Calculated properties

formula & symmetry & functional & formation energy [eV/atom] \\
\hline
MnVTe3 & R-3, rhombohedral & r2SCAN+rVV10 & -0.49 \\